## gaseous InClBr, name: bromochloroindium
G0W0@ωB97X-D3(BJ)//ωB97X-D3(BJ) results
remark: not checked against measurements
binding energy of occupied level 13 (counted from the highest, with levels of like energy grouped): 25.9 eV

## gaseous NbCl5(py), name: pentachloro(pyridine)niobium
G0W0@ωB97X-D3(BJ)//ωB97X-D3(BJ) results
remark: not checked against measurements
binding energy of occupied level 13 (counted from the highest, with levels of like energy grouped): 14.0 eV
binding energy of occupied level 14 (counted from the highest, with levels of like energy grouped): 14.9 eV
binding energy of occupied level 15 (counted from the highest, with levels of like energy grouped): 15.5 eV
binding energy of occupied level 16 (counted from the highest, with levels of like energy grouped): 15.8 eV
binding energy of occupied level 17 (counted from the highest, with levels of like energy grouped): 17.0 eV
binding energy of occupied level 18 (counted from the highest, with levels of like energy grouped): 17.2 eV